DFT results

methylated amorphous SiO$_{2}$ with 2.8 Si-CH$_{3}$/nm² and 1.4 OH/nm² (model of SiOCH), butylphosphonic acid adsorbed, simulation cell cross-section 1.45 nm² by transition-state theory on HSE06-D3(BJ)//r²SCAN+rVV10 (remark: not checked against measurements; one patch of a glass that a learned potential made; the slab may have a lower form) => Arrhenius activation energy of molecular desorption at 250 °C 1.26 eV, log10 of the molecular desorption rate constant in s⁻¹ at 150 °C 4.4, log10 of the molecular desorption rate constant in s⁻¹ at 250 °C 7.3, log10 of the molecular desorption rate constant in s⁻¹ at 350 °C 9.3, log10 of the molecular desorption rate constant in s⁻¹ at 450 °C 10.6
indium gallium zinc oxide (InGaZnO$_{4}$) [No. 10], Os$_{Ga}$, Ga and Zn ordered in rows, charge +3, spin 1, about Cs symmetry, nucleus: Ga with 4 O at 1.83 to 1.93 Å, 3.28 Å from the atom with the most spin by DD-PBE0 on HSE06 geometries (remark: the isotropic part lacks core polarization) => gallium-69 contact hyperfine constant 14.9 MHz, anisotropic part (A∥ − a$_{iso}$)/2 of the ⁶⁹Ga hyperfine interaction 1.59 MHz